DFT results

| compound | method | remark | Eth (thermochemical, 0 K) [eV] |
|---|---|---|---|
| dissociative electron attachment to gas-phase SiOClBr yielding SiOCl⁻ + Br | CCSD(T)//ωB97X-D3(BJ) | not checked against measurements | 0.41 |
| gas-phase dissociative electron attachment e⁻ + BH(OMe)2 → BH(OMe)⁻ + OCH3 | PBE0-D3(BJ)//ωB97X-D3(BJ) | not checked against measurements | 5.59 |
| gas-phase dissociative ionization e⁻ + GeMe3(OSiH3) → GeMe3⁺ + SiH3O + 2 e⁻ | PBE0-D3(BJ)//ωB97X-D3(BJ) | not checked against measurements | 10.90 |
| gas-phase ion-pair formation e⁻ + IrCp(CO)(NH3) → IrCp(CO)⁻ + NH3⁺ + e⁻ | ωB97M-V//ωB97X-D3(BJ) | not checked against measurements | 10.11 |